Computed values

formula, space group, system, functional, remark, result, measured
hexagonal VMo2NbSe8, #187, "Cl_Se (site 4 of 4), 1 in 24", rVV10, doubtful, substitution energy -1.17 eV, -
orthorhombic Ba2CuGa3Al4, #21, "Pb_Ga (5-fold site), 1 in 9", DFT-r2SCAN, -, substitution energy 0.45 eV, -
monoclinic Mo3Al8, #12, "Pb_Al (site 4 of 4), 1 in 24", PET-OMat-S (machine-learned potential), -, substitution energy 3.07 eV, -
tetragonal HfTa3WC5 (110), #107, 6.7 Å film, rev-vdW-DF2, doubtful: it includes the strain energy of another functional's geometry, surface energy 1.89 J/m², -
SrCaBi6, P4/mmm, -, DFT-r2SCAN, -, lattice constant a 4.923 Å; lattice constant c 10.41 Å, -
InGa4AsSb4, Cm, "neutral Cu interstitial, 30-atom cell, from the pure elements", r2SCAN+D4, doubtful: it includes the strain energy of another functional's geometry, formation energy 1.52 eV, -
monoclinic Cd5ZnS5Se, #8, "neutral Li_i, 36-atom cell, from the pure elements", N12, doubtful: it includes the strain energy of another functional's geometry, formation energy 0.40 eV, -
trigonal HfTaC2, #156, "Zr_Hf (site 1 of 3), 1 in 9", PET-OMat-S (machine-learned potential), -, substitution energy 0.19 eV, -
rhombohedral GeSb2Te4, #166, under +1.5% of biaxial strain in the (0001) plane (on the ordered crystal's own axes), DFT-PBEsol, -, lattice constant a 4.309 Å; lattice constant c 38.10 Å, "unstrained GeSb2Te4 (trigonal, R-3m): a = 4.25, c = 41 Å"
trigonal TaWN (10-10), #157, 9.0 Å film, DFT-r2SCAN, -, density of states within about 0.2 eV of the Fermi level 0.543 states/eV per atom, -
monoclinic SnGe12Si3, #6, "Al_Ge (site 12 of 12), 1 in 24", DFT-PBEsol, -, theoretical gap between filled and empty levels 0.000 eV, -
monoclinic Pb2HgO2Cl2, #12, "2D slab, 2 layers", HSE03, -, theoretical band gap 3.31 eV, -
tetragonal PdAu3Cu4Sn4, #107, -, DFT-PBEsol, -, reflectance at 589 nm 73.52 %; refractive index at 589 nm 1.890; extinction coefficient at 589 nm 4.494; refractive index at 193 nm 0.950; extinction coefficient at 193 nm 1.835, -
hexagonal Ni5Ge3, #193, "neutral V_Ni (8-fold site), 32-atom cell", AM05, -, density of states within about 0.4 eV of the Fermi level 0.434 states/eV per atom, -
monoclinic Sc6CN2 (100), #12, 6.9 Å film, PET-OMAD-S (machine-learned potential), -, surface energy 1.09 J/m², -
Nb5VIrAu, Pmm2, -, DFT-r2SCAN, -, volume 16.8 Å³ per atom, -
CaYS2, P63/mmc, "(11-20) surface, 3.9 Å film", DFT-PBEsol, -, surface energy 0.97 J/m², -
tetragonal ZrPbO4, #109, -, DFT-PBEsol, without LO-TO splitting, highest zone-center phonon frequency 717 cm⁻¹, -
trigonal WMoSSe2Te, #156, "neutral S_W (next to 6 Se), 48-atom cell, from the pure elements", r2SCAN+D3(BJ), -, formation energy 5.53 eV, -
tetragonal Ir3PtGa4, #123, -, N12, -, density of states within about 0.4 eV of the Fermi level 0.265 states/eV per atom, -
monoclinic InGa2Al3Sb6, #6, -, DFT-r2SCAN, -, lattice constant a 6.208 Å; lattice constant b 4.403 Å; lattice constant c 13.23 Å, -
monoclinic Li8Pb3, #12, "Ge_Pb (14-fold site), 1 in 9", DFT-HSE06, -, substitution energy 0.17 eV, -
HfPt4In, P21/m, "Co substituting for Pt (next to 3 Hf, 1 In and 8 Pt), 1 in 16", PET-OMat-S (machine-learned potential), -, substitution energy 1.03 eV, -
Ca2Ti3O8, C2/m, -, DFT-PBEsol, -, theoretical band gap 2.81 eV, -
tetragonal LaScP, #139, "Zr_Sc, 25% Zr", DFT-r2SCAN, -, lattice constant a 4.224 Å; lattice constant c 15.87 Å; mean distance from the doped site to its 8 nearest neighbours 2.901 Å; change in volume per atom -0.364 %, -
AgBC4N4, P-43m, "Cl substituting for C, 1 in 12", DFT-HSE06, -, theoretical widest gap near the Fermi level 3.040 eV; theoretical gap between filled and empty levels 3.040 eV; net spin moment of the cell 1 μB; largest spin moment on one atom 0.608 μB, -
tetragonal LiCd2GaS4, #121, -, DFT-HSE06, -, theoretical band gap 3.15 eV, -
MnGa4Al, I4/mcm, "neutral Al-on-Mn antisite, 24-atom cell, from the pure elements", DFT-HSE06, doubtful: it includes the strain energy of another functional's geometry, formation energy 0.47 eV, -
trigonal Cd4Zn2Se5Te, #156, "neutral Cd_Zn (next to 4 Se), 36-atom cell, from the pure elements", optB86b-vdW, doubtful: it includes the strain energy of another functional's geometry, formation energy 0.01 eV, -
tetragonal V3Fe, #123, -, MACE-MPA-0 (machine-learned potential), -, volume 12.7 Å³ per atom, -
monoclinic KZrSe2F, #11, -, DFT-PBEsol, -, elastic Debye temperature 210.0 K, -
LaHf2Ir2, I4/mmm, -, DFT-PBEsol, without LO-TO splitting, highest zone-center phonon frequency 174 cm⁻¹, -